## rhombohedral As2S2Se (space group R-3m, rhombohedral), on the lattice of Sb2S2Se
DFT-LDA results
lowest q = 0 optical phonon frequency ν_opt (minus sign if imaginary): -116.3 cm⁻¹

## tetragonal Mg3Ga (space group I4/mmm, tetragonal)
GGA-PBEsol results
ΔH_f: -0.07 eV atom⁻¹

## HgMnPd (space group P4/nmm)
GGA-PBEsol results
remark: not the ground state
DOS near E_F (about ±0.2 eV): 0.688 states/eV per atom
spin polarization around the Fermi energy: 51.03 %
elastic tensor component C11: 167.4 GPa
elastic tensor component C12: 86.47 GPa
elastic tensor component C13: 99.34 GPa
elastic tensor component C33: 127.1 GPa

## VCu (space group Cmmm), on the lattice of VIr
GGA-PBEsol results
computed electronic band gap: 0.00 eV

## monoclinic Ga3B2As4Sb (space group Cm, monoclinic)
r²SCAN results
lowest q = 0 optical phonon frequency ν_opt (minus sign if imaginary): 56.21 cm⁻¹

## Ca6MgCd3Al2 (space group I4mm)
optB86b-vdW results
remark: doubtful: it includes the strain energy of another functional's geometry
ΔH_f: -0.30 eV atom⁻¹

## cubic Ag4I3Cl (space group Pm-3m, cubic)
GGA-PBEsol results
average volume per atom: 25.3 Å^3/atom

## monoclinic KLiCdO2 (space group C2/m, monoclinic)
GGA-PBEsol results
lowest q = 0 optical phonon frequency ν_opt (minus sign if imaginary): 52.72 cm⁻¹
average electronic part of the relative permittivity: 3.856
static refractive index n(0) averaged over directions: 1.964

## trigonal PbGe12Si3 (space group P3m1, trigonal)
r²SCAN results
mass per unit volume: 5.198 g cm⁻³
mean nearest-neighbour distance: 2.446 angstrom
lattice constant a: 4.014 angstrom
c-axis lattice parameter: 26.63 angstrom
average distance from the Pb site to its 4 nearest neighbors: 2.644 angstrom

## orthorhombic ZnHg3Te4 (space group Amm2, orthorhombic)
HSE12s results
average volume per atom: 33.5 Å^3/atom

## CaLa2Ir (space group R3m), at 6 GPa
PET-OMat-S (machine-learned potential) results
lowest q = 0 optical phonon frequency ν_opt (minus sign if imaginary): 76.64 cm⁻¹

## cubic Zn3PtSn8 (space group Pm-3m, cubic)
HSE results
computed electronic band gap: 0.00 eV